Simulation summary

## (110)-oriented silicon in which every top surface atom carries one H atom, etch step Cl2(g) → Cl (on a further H) + Cl (on the site's own Si and its neighbour Si), with the surface's Si-Si (the named bond) and Si-H parted, which frees HCl (the first reaction of Cl2 near the Si-Si chain bond of (*Si)(*SiH)SiCl2; once the site has reacted with 1 HCl), 1.25 nm² cell
r²SCAN+rVV10 results
zero-point correction to the activation barrier (from the adsorbed state): -0.02 eV
zero-point correction to the transition-state energy (relative to the separated reactants): 0.00 eV
zero-point correction to the adsorption energy before reaction: 0.02 eV
zero-point correction to the reaction energy (from the separated reactants to the product): 0.06 eV

## α-cristobalite SiO2(101) with 4.9 single silanols per nm², etch step (*O)3SiCl + Cl2(g) → (*O)2SiCl2 + *OCl (Cl2 breaking the Si-O back bond), 1.63 nm² cell
r²SCAN+rVV10 results
zero-point correction to the activation barrier (from the adsorbed state): -0.02 eV
zero-point correction to the transition-state energy (relative to the separated reactants): 0.00 eV
zero-point correction to the adsorption energy before reaction: 0.02 eV
zero-point correction to the reaction energy (from the separated reactants to the product): 0.01 eV